decomposition of adsorbed HCOOH to adsorbed HCO and adsorbed OH on the Mo(111) surface by harmonic transition-state theory on r2SCAN+rVV10//rev-vdW-DF2 (remark: the same calculation in rev-vdW-DF2 missed its lab check on barriers) -> log10 of the forward rate constant in s⁻¹ (200 °C) 12.1, log10 of the forward rate constant in s⁻¹ (300 °C) 12.3, log10 of the forward rate constant in s⁻¹ (400 °C) 12.4, log10 of the backward rate constant in s⁻¹ (300 °C, per site at unit coverages) 3.7, log10 of the reaction probability per collision from the gas (300 °C) 0.0
reaction Ru(dmbd)(CO)3* → Ru(CH3C(CH)C(CH2)CH3)(CO)3* + H* on Ru(0001) precovered with 5.0 O per nm², 1.59 nm² cell, dmbd: 2,3-dimethylbutadiene by harmonic transition-state theory on rev-vdW-DF2 (remark: this method missed its lab check on clean surfaces' barriers; may be too fast, as any rise to the separated fragments isn't counted) -> log10 of the forward rate constant in s⁻¹ (200 °C) 4.4, log10 of the forward rate constant in s⁻¹ (300 °C) 6.0, log10 of the forward rate constant in s⁻¹ (400 °C) 7.1, log10 of the reaction probability per collision from the gas (300 °C, if the layer doesn't block it) 0.0